Simulation summary

Compound & Symmetry & Functional & Result & observed \\
\hline
CsCl-type RuSi & Pm-3m & PW91 & D(E) averaged from about 0.2 eV below to about 0.2 eV above E$_F$ 0.131 states/eV per atom & - \\
face-centered cubic Pd & - & GGA-PBEsol & D(E) averaged from about 0.2 eV below to about 0.2 eV above E$_F$ 2.138 states/eV per atom; mean magnitude of the group velocity on the Fermi surface 2.968 10⁵ m/s; direction-averaged ω$_p$ 7.462 eV; direction-averaged resistivity scaling figure of merit (ρ$_{0λ}$) 4.066 10⁻¹⁶ Ω m² & plasma energy 6.5 eV (crystalline, Drude fit) \\